DFT results

Q: What does LDA give for monoclinic ruthenium tungsten titanium oxide RuWTi2O8 (Cm)?
A: The V/N is 12 A^3/atom.

Task: estimate the PBE result for Co3ZnSi5 (P3m1) (+3.6% biaxial strain in the (0001) plane).
Answer: V/N 14 A^3/atom

Task: estimate the PBE+D3(BJ) result for hexagonal TaPt3S6Te2 (P-6m2).
Answer: V/N 19 A^3/atom

Q: What does PBEsol give for trigonal GaBN2 (P3m1)?
A: The V/N is 9 A^3/atom.